DFT results

(001)-oriented SrRuO3/P4mm-PbTiO3/SrRuO3 heterostructure with RuO2-terminated electrodes under short-circuit boundary conditions, 17 cation planes thick, ending in PbO, at -2% biaxial strain, cubic perovskite SrRuO3 strained to fit the film, abrupt single-domain model, at the interface that the polarization points away from
functional: r²SCAN+rVV10
remark: not checked against measurements
d(outermost film cations–first electrode plane): 2.49 Å
buckling Δz of the first electrode plane: 0.14 Å
QTAIM charge per unit area on the closer half of the electrode: 0.54 e/nm²
mean Bader charge q_Bader of the film's outermost O: -1.04 e
maximum height of the film's O atoms above its outermost cation plane: 0.47 Å

short-circuited Pt(111)/wurtzite Al0.67Sc0.33N(0001)/Pt(111) capacitor, 8 cation planes thick, ordered alloy with zigzag chains of the rarer cation, fcc Pt strained to fit the film, abrupt single-domain model, with Al in place of all the outermost cations at its top interface, polarized toward the top interface, at the interface that the polarization points toward
functional: r²SCAN+rVV10
remark: not checked against measurements
d(outermost film cations–first electrode plane): 2.32 Å
buckling Δz of the first electrode plane: 0.11 Å
QTAIM charge per unit area on the closer half of the electrode: -5.82 e/nm²
mean Bader charge q_Bader of the film's outermost N: -2.28 e
maximum height of the film's N atoms above its outermost cation plane: -0.39 Å

W/o-Hf0.5Zr0.5O2/W stack in short circuit ((001)-oriented Pca2_1 film, (110)-oriented metal), 8 cation planes thick, ordered alloy, bcc W strained to fit the film, abrupt single-domain model, polarization counted from cubic fluorite, with 1 O added for each outermost cation at its top interface, polarized away from the top interface, at the interface that the polarization points away from
functional: r²SCAN+rVV10
remark: not checked against measurements
d(outermost film cations–first electrode plane): 3.07 Å
buckling Δz of the first electrode plane: 0.31 Å
QTAIM charge per unit area on the closer half of the electrode: 9.86 e/nm²
mean Bader charge q_Bader of the film's outermost O: -1.19 e
maximum height of the film's O atoms above its outermost cation plane: 1.86 Å

zero-bias junction of FE Hf0.5Zr0.5O2(001) (Pca2_1) with Ti-terminated TiN(111) on both sides, 8 cation planes thick, ordered alloy, rock-salt TiN strained to fit the film, abrupt single-domain model, polarization counted from cubic fluorite, with 1/6 O added for each outermost cation at its top interface, polarized away from the top interface, at the interface that the polarization points toward
functional: r²SCAN+rVV10
remark: not checked against measurements; the film became distorted at an interface; the film reconstructed here
d(outermost film cations–first electrode plane): 2.63 Å
buckling Δz of the first electrode plane: 0.20 Å
QTAIM charge per unit area on the closer half of the electrode: 5.86 e/nm²
mean Bader charge q_Bader of the film's outermost O: -1.41 e
maximum height of the film's O atoms above its outermost cation plane: 1.53 Å

metal-ferroelectric-metal stack of (111)-oriented Pca2_1 HfO2 and Si-terminated NiSi2(111) at zero bias, 6 cation planes thick, fluorite-type NiSi2 strained to fit the film, abrupt single-domain model, polarization counted from cubic fluorite, at the interface that the polarization points away from
functional: r²SCAN+rVV10
remark: not checked against measurements; the electrode is strained by up to 6.5%; the film reconstructed here
d(outermost film cations–first electrode plane): 2.60 Å
buckling Δz of the first electrode plane: 0.27 Å
QTAIM charge per unit area on the closer half of the electrode: 3.06 e/nm²
mean Bader charge q_Bader of the film's outermost O: -1.39 e
maximum height of the film's O atoms above its outermost cation plane: 1.19 Å

short-circuited capacitor of orthorhombic Pca2_1 Hf0.5Zr0.5O2(001) with NbN(001) electrodes, 8 cation planes thick, ordered alloy, rock-salt NbN strained to fit the film, abrupt single-domain model, polarization counted from cubic fluorite, at the interface that the polarization points toward
functional: r²SCAN+rVV10
remark: not checked against measurements; the electrode is strained by up to 6.6%; the film became distorted at an interface
d(outermost film cations–first electrode plane): 2.47 Å
buckling Δz of the first electrode plane: 0.42 Å
QTAIM charge per unit area on the closer half of the electrode: -0.40 e/nm²
mean Bader charge q_Bader of the film's outermost O: -1.34 e
maximum height of the film's O atoms above its outermost cation plane: 0.55 Å

metal-ferroelectric-metal stack of (111)-oriented Pca2_1 ZrO2 and Pt(111) electrodes at zero bias, 6 cation planes thick, fcc Pt strained to fit the film, abrupt single-domain model, polarization counted from cubic fluorite, at the interface that the polarization points toward
functional: r²SCAN+rVV10
remark: not checked against measurements
d(outermost film cations–first electrode plane): 2.75 Å
buckling Δz of the first electrode plane: 0.31 Å
QTAIM charge per unit area on the closer half of the electrode: -1.60 e/nm²
mean Bader charge q_Bader of the film's outermost O: -1.23 e
maximum height of the film's O atoms above its outermost cation plane: 0.82 Å

shorted PbTiO3-based FeCAP (P4mm phase, (001) orientation) with Ag(001) electrodes, 17 cation planes thick, ending in TiO2, fcc Ag strained to fit the film, abrupt single-domain model, at the interface that the polarization points toward
functional: r²SCAN+rVV10
remark: not checked against measurements; the electrode is strained by up to 5.0%
d(outermost film cations–first electrode plane): 2.54 Å
buckling Δz of the first electrode plane: 0.00 Å
QTAIM charge per unit area on the closer half of the electrode: 0.21 e/nm²
mean Bader charge q_Bader of the film's outermost O: -1.23 e
maximum height of the film's O atoms above its outermost cation plane: 0.02 Å

wurtzite AlN(0001) thin film sandwiched between CoSi2(110) electrodes under short-circuit conditions, 8 cation planes thick, fluorite-type CoSi2 strained to fit the film, abrupt single-domain model, at the interface that the polarization points toward
functional: r²SCAN+rVV10
remark: not checked against measurements
d(outermost film cations–first electrode plane): 2.39 Å
buckling Δz of the first electrode plane: 0.20 Å
QTAIM charge per unit area on the closer half of the electrode: -5.86 e/nm²
mean Bader charge q_Bader of the film's outermost N: -2.40 e
maximum height of the film's N atoms above its outermost cation plane: -0.58 Å

short-circuited Pt(111)/wurtzite AlN(0001)/Pt(111) capacitor, 16 cation planes thick, fcc Pt strained to fit the film, abrupt single-domain model, at the interface that the polarization points toward
functional: r²SCAN+rVV10
remark: not checked against measurements; an electrode reconstructed
d(outermost film cations–first electrode plane): 2.36 Å
buckling Δz of the first electrode plane: 0.10 Å
QTAIM charge per unit area on the closer half of the electrode: -6.87 e/nm²
mean Bader charge q_Bader of the film's outermost N: -2.36 e
maximum height of the film's N atoms above its outermost cation plane: -0.61 Å

short-circuited Al(111)/wurtzite Al0.67Sc0.33N(0001)/Al(111) capacitor, 8 cation planes thick, ordered alloy with zigzag chains of the rarer cation, fcc Al strained to fit the film, abrupt single-domain model, with 2/3 N added for each outermost cation at its top interface, polarized away from the top interface, at the interface that the polarization points away from
functional: r²SCAN+rVV10
remark: not checked against measurements; an electrode reconstructed
d(outermost film cations–first electrode plane): 2.78 Å
buckling Δz of the first electrode plane: 1.71 Å
QTAIM charge per unit area on the closer half of the electrode: 22.21 e/nm²
mean Bader charge q_Bader of the film's outermost N: -2.31 e
maximum height of the film's N atoms above its outermost cation plane: 3.04 Å

a shorted capacitor of wurtzite Al0.67Sc0.33N (0001) between RuO2-ended SrRuO3(001) electrodes, 8 cation planes thick, ordered alloy with zigzag chains of the rarer cation, cubic perovskite SrRuO3 strained to fit the film, single domain, at the interface that the polarization points away from
functional: r²SCAN+rVV10
remark: not checked against measurements; the electrode is strained by up to 6.2%; an electrode reconstructed; an interface reacted
d(outermost film cations–first electrode plane): 2.26 Å
buckling Δz of the first electrode plane: 3.18 Å
QTAIM charge per unit area on the closer half of the electrode: -2.55 e/nm²
mean Bader charge q_Bader of the film's outermost N: -1.63 e
maximum height of the film's N atoms above its outermost cation plane: 2.27 Å

ferroelectric orthorhombic (Pca2_1) ZrO2(001) sandwiched between WSi2(110) electrodes under short-circuit conditions, 8 cation planes thick, tetragonal WSi2 strained to fit the film, abrupt single-domain model, polarization counted from cubic fluorite, at the interface that the polarization points toward
functional: r²SCAN+rVV10
remark: not checked against measurements; the electrode is strained by up to 7.2%; the film reconstructed here
d(outermost film cations–first electrode plane): 2.68 Å
buckling Δz of the first electrode plane: 0.87 Å
QTAIM charge per unit area on the closer half of the electrode: -0.56 e/nm²
mean Bader charge q_Bader of the film's outermost O: -1.36 e
maximum height of the film's O atoms above its outermost cation plane: 0.55 Å

W/o-ZrO2/W stack in short circuit ((001)-oriented Pca2_1 film, (110)-oriented metal), 6 cation planes thick, bcc W strained to fit the film, abrupt single-domain model, polarization counted from cubic fluorite, at the interface that the polarization points away from
functional: r²SCAN+rVV10
remark: not checked against measurements
d(outermost film cations–first electrode plane): 2.80 Å
buckling Δz of the first electrode plane: 0.23 Å
QTAIM charge per unit area on the closer half of the electrode: 3.14 e/nm²
mean Bader charge q_Bader of the film's outermost O: -1.26 e
maximum height of the film's O atoms above its outermost cation plane: 1.41 Å

Ru/o-ZrO2/Ru stack in short circuit ((111)-oriented Pca2_1 film, (0001)-oriented metal), 4 cation planes thick, hcp Ru strained to fit the film, abrupt single-domain model, polarization counted from cubic fluorite, at the interface that the polarization points away from
functional: r²SCAN+rVV10
remark: not checked against measurements
d(outermost film cations–first electrode plane): 2.90 Å
buckling Δz of the first electrode plane: 0.16 Å
QTAIM charge per unit area on the closer half of the electrode: 1.43 e/nm²
mean Bader charge q_Bader of the film's outermost O: -1.25 e
maximum height of the film's O atoms above its outermost cation plane: 0.99 Å

a shorted capacitor of tetragonal (P4mm) BaTiO3 (001) between RuO2-ended SrRuO3(001) electrodes, 17 cation planes thick, ending in BaO, cubic perovskite SrRuO3 strained to fit the film, abrupt single-domain model, with Ca in place of all the outermost cations at its top interface, polarized away from the top interface, at the interface that the polarization points away from
functional: r²SCAN+rVV10
remark: not checked against measurements
d(outermost film cations–first electrode plane): 2.03 Å
buckling Δz of the first electrode plane: 0.00 Å
QTAIM charge per unit area on the closer half of the electrode: -1.23 e/nm²
mean Bader charge q_Bader of the film's outermost O: -1.14 e
maximum height of the film's O atoms above its outermost cation plane: 0.13 Å